Compound; Symmetry; Theory; Result
MnPd2Pt5; I4/mmm, tetragonal; DFT-r2SCAN; "mean Bader basin volume (Mn) 9.4 Å³; mean Bader basin volume (Pd) 14.2 Å³; mean Bader basin volume (Pt) 16.5 Å³"
Y2Ag3BiSe6; C2/m, monoclinic; DFT-r2SCAN; "mean Bader basin volume (Ag) 20.0 Å³; mean Bader basin volume (Y) 15.3 Å³; mean Bader basin volume (Bi) 23.2 Å³; mean Bader basin volume (Se) 29.9 Å³"
Fe2Pd9Te; P4/mmm, tetragonal; DFT-r2SCAN; "mean Bader basin volume (Fe) 10.8 Å³; mean Bader basin volume (Pd) 15.7 Å³; mean Bader basin volume (Te) 19.2 Å³"
Ba2Sb2O7; Imma; DFT-r2SCAN; "mean Bader basin volume (Ba) 22.7 Å³; mean Bader basin volume (Sb) 9.4 Å³; mean Bader basin volume (O) 14.1 Å³"
CaPd2Ge; Cmcm, orthorhombic; DFT-r2SCAN; "mean Bader basin volume (Ca) 13.5 Å³; mean Bader basin volume (Pd) 22.3 Å³; mean Bader basin volume (Ge) 16.7 Å³"
BaIr2Ga2B; P4/mmm, tetragonal; DFT-r2SCAN; "mean Bader basin volume (Ba) 24.9 Å³; mean Bader basin volume (Ir) 20.4 Å³; mean Bader basin volume (Ga) 17.9 Å³; mean Bader basin volume (B) 8.2 Å³"
Cs2KUF8; I-4m2; r2SCAN+U; "mean Bader basin volume (Cs) 34.4 Å³; mean Bader basin volume (K) 21.2 Å³; mean Bader basin volume (U) 14.6 Å³; mean Bader basin volume (F) 15.9 Å³"
Cu3GeSe2S2; C2; DFT-r2SCAN; "mean Bader basin volume (Cu) 13.9 Å³; mean Bader basin volume (Ge) 14.9 Å³; mean Bader basin volume (Se) 26.4 Å³; mean Bader basin volume (S) 23.0 Å³"
Ba4UTi3O12; I4/mmm; r2SCAN+U; "mean Bader basin volume (Ba) 21.5 Å³; mean Bader basin volume (U) 14.1 Å³; mean Bader basin volume (Ti) 7.4 Å³; mean Bader basin volume (O) 13.0 Å³"
Pb2(C2O4)Cl2; C2/m, monoclinic; DFT-r2SCAN; "mean Bader basin volume (Pb) 21.8 Å³; mean Bader basin volume (C) 4.6 Å³; mean Bader basin volume (O) 13.8 Å³; mean Bader basin volume (Cl) 28.5 Å³"
CuIn2SeS3; P1; DFT-r2SCAN; "mean Bader basin volume (Cu) 13.9 Å³; mean Bader basin volume (In) 19.3 Å³; mean Bader basin volume (Se) 31.2 Å³; mean Bader basin volume (S) 28.6 Å³"
Ti5Ir4Zn; P4/mmm, tetragonal; DFT-r2SCAN; "mean Bader basin volume (Ti) 9.4 Å³; mean Bader basin volume (Ir) 21.4 Å³; mean Bader basin volume (Zn) 17.3 Å³"